r2SCAN+rVV10 with HSE06 band edges gives rhombohedral BaTiF6(11-20) on top of hexagonal BN(0001) a ΔEv (BaTiF6 relative to BN) of -3.89 eV and a ΔEc (BaTiF6 relative to BN) of -2.77 eV.